First-principles data

formula	space group	case	method	remark	result
potassium thallium indium bromide K2Tl3InBr6	C2, #5	-	hybrid DFT (HSE06)	-	calculated band gap 3.26 eV
intermetallic SrAg5	P6/mmm, #191	-	DFT (PBEsol)	-	density of states N(E) averaged over approximately EF ± 0.2 eV 0.394 states/eV per atom
ZnInF5	C2/c	-	PET-MAD-S 1.6 (machine-learned potential)	-	heat of formation -2.70 eV per atom
stannite Cu2CdGeSe4	-	[100] axis strained uniaxially by +0.8%	DFT (r2SCAN)	-	ΔE vs. the undeformed cell 0.199 meV/atom; uniaxial stress (+ tensile, − compressive) 0.348 GPa
Hf2NbC2N	I4mm	-	DFT (r2SCAN)	-	density of states N(E) averaged over approximately EF ± 0.2 eV 0.273 states/eV per atom; directionally averaged bare plasma frequency 5.886 eV; unscreened plasma energy in the basal plane 6.652 eV; c-axis unscreened plasma energy 3.927 eV; direction-averaged resistivity scaling figure of merit (ρ0λ) 11.02 10⁻¹⁶ Ω m²; basal-plane resistivity scaling figure of merit (ρ0λ) 8.999 10⁻¹⁶ Ω m²
intermetallic BaAlAu2Ga	I-4m2, #119	at the lattice parameters of BaMgAu2Ga	DFT (PBEsol)	-	bulk resistivity × MFP, c direction 22.08 10⁻¹⁶ Ω m²
silver copper titanium telluride Ag2Cu2TiTe4	I-42m, #121	-	DFT (r2SCAN)	without LO-TO splitting	maximum zone-center phonon frequency (no LO-TO splitting) 274 cm-1
zirconium germanide ZrGe	Cmcm, #63	-	PET-OMat-S (machine-learned potential)	-	lowest q = 0 optical phonon frequency ν_opt (minus sign if imaginary) 103.8 cm-1